DFT results

| compound | space group | case | functional | remark | result |
|---|---|---|---|---|---|
| AlIr | No. 221 | freestanding 3.14-nm-thick (100)-oriented thin film, 21 atomic layers, both faces Al-terminated, 300 K, current along [010] | r²SCAN | not checked against measurements; magnetic here, unlike the bulk, perhaps spuriously | ballistic electrical conductance per unit transverse length 13.4 G₀/nm; ballistic conductance per unit cross-sectional area 0.331 ×10¹⁵ S/m²; ballistic conductance per unit area relative to bulk 1.03; conductivity relative to bulk at the same constant relaxation time 0.940; ratio of majority-spin to total ballistic conductance 61 % |
| NiAl | Pm-3m | free-standing 0.81 nm thick (110) film, 4 atomic layers, 300 K, current along [1-10] | PBEsol on rescaled r2SCAN geometries | not checked against measurements | ballistic Landauer conductance per unit width at μ − E$_F$ = -0.2 eV 9.15 G₀/nm; ballistic Landauer conductance per unit width at μ − E$_F$ = -0.1 eV 10.4 G₀/nm; ballistic Landauer conductance per unit width at μ − E$_F$ = +0.1 eV 11.9 G₀/nm; ballistic Landauer conductance per unit width at μ − E$_F$ = +0.2 eV 12.2 G₀/nm |
| platinum | No. 225 | freestanding 1.13-nm-thick (111)-oriented thin film, 5 atomic layers, 300 K, current along [1-21] | r2SCAN on rescaled PBEsol geometries | not checked against measurements | ballistic Landauer conductance per unit width at μ − E$_F$ = -0.2 eV 25.6 G₀/nm; ballistic Landauer conductance per unit width at μ − E$_F$ = -0.1 eV 27.2 G₀/nm; ballistic Landauer conductance per unit width at μ − E$_F$ = +0.1 eV 21.7 G₀/nm; ballistic Landauer conductance per unit width at μ − E$_F$ = +0.2 eV 18.6 G₀/nm |
| CuAl2 | I4/mcm | free-standing 2.26 nm thick (110) film, 21 atomic layers, both faces Al-terminated and cut 1.35 Å above the next Al layer, 300 K, current along [1-1-1] | PBEsol on rescaled r2SCAN geometries | not checked against measurements | ballistic electrical conductance per unit transverse length 23.4 G₀/nm; ballistic conductance per unit cross-sectional area 0.801 ×10¹⁵ S/m²; ballistic conductance per unit area relative to bulk 0.815; conductivity relative to bulk at the same constant relaxation time 0.633 |
| osmium | No. 194 | freestanding 0.22-nm-thick (0001)-oriented thin film, 1 atomic layer, 300 K, current along [11-20] | RPBE on rescaled r2SCAN geometries | not checked against measurements; the relaxation wasn't fully converged; functionals differ widely on its moments | ballistic Landauer conductance per unit width at μ − E$_F$ = -0.2 eV 10.6 G₀/nm; ballistic Landauer conductance per unit width at μ − E$_F$ = -0.1 eV 10.7 G₀/nm; ballistic Landauer conductance per unit width at μ − E$_F$ = +0.1 eV 10.3 G₀/nm; ballistic Landauer conductance per unit width at μ − E$_F$ = +0.2 eV 10.1 G₀/nm |
| gold | No. 225 | freestanding 0.71-nm-thick (111)-oriented thin film, 3 atomic layers, 300 K, current along [1-21] | r²SCAN | not checked against measurements | ballistic electrical conductance per unit transverse length 8.29 G₀/nm; ballistic conductance per unit cross-sectional area 0.898 ×10¹⁵ S/m²; ballistic conductance per unit area relative to bulk 1.04; conductivity relative to bulk at the same constant relaxation time 1.06 |
| tantalum arsenide | No. 109 | freestanding 0.59-nm-thick (001)-oriented thin film, 4 atomic layers, unlike faces with the top one Ta-terminated, 300 K, current along the less conductive in-plane <100> axis | PBEsol on rescaled r2SCAN geometries | not checked against measurements | ballistic Landauer conductance per unit width at μ − E$_F$ = -0.2 eV 4.77 G₀/nm; ballistic Landauer conductance per unit width at μ − E$_F$ = -0.1 eV 3.89 G₀/nm; ballistic Landauer conductance per unit width at μ − E$_F$ = +0.1 eV 3.54 G₀/nm; ballistic Landauer conductance per unit width at μ − E$_F$ = +0.2 eV 4.22 G₀/nm |
| nickel monosilicide | No. 62 | freestanding 1.17-nm-thick (010)-oriented thin film, 7 atomic layers, 300 K, current along [100] | PBEsol on rescaled r2SCAN geometries | not checked against measurements | ballistic electrical conductance per unit transverse length 9.02 G₀/nm; ballistic conductance per unit cross-sectional area 0.600 ×10¹⁵ S/m²; ballistic conductance per unit area relative to bulk 0.917; conductivity relative to bulk at the same constant relaxation time 0.652 |